DFT results

Formula & Space group & System & Functional & Tr(κ$_{L}$)/3 at 300 K [W/m·K] & 300 K lattice thermal conductivity (LTC) transverse to the c axis [W/m·K] & κ$_{L}$,c(300 K) [W/m·K] & Orientation-averaged phonon thermal conductivity at 300 K for isotopically pure material [W/m·K] \\
\hline
MgZn$_{2}$O$_{3}$ & #156 & under 10 GPa & r2SCAN meta-GGA & 35.48 & 38.51 & 29.44 & 38.39 \\